Calculated properties

Crystal; Space group; Method; Debye temperature Θ_D from the average sound velocity [K]
Cd2MgZnS2Se2; Pm; PET-OMAD-S (machine-learned potential); 229.2
RbCsSc2Se4; P-6m2, #187; DFT (PBEsol); 255.7
Be3Cd5S8; R3m, #160; DFT (PBEsol); 279.3
ScZr2Al; I-4m2, #119; DFT (PBEsol); 379.3
Na4BaSb2; R-3m, #166; DFT (PBEsol); 217.6
calcium pyrovanadate (Ca2V2O7); C2/m, #12; DFT (PBEsol); 429.3
Sr3Mg2Cu2As4; P-3m1; DFT (PBEsol); 339.3
CaLuS2; R-3m; DFT (PBEsol); 376.3
CsIn2; Imma, #74; HSE06 hybrid DFT; 117.3
YInN2; I41/amd, #141; DFT (PBEsol); 514.5
NaLiBe2As2; P-3m1; DFT (PBEsol); 429.7
LaHTeS; Pm, #6; MACE-MPA-0 (machine-learned potential); 187.8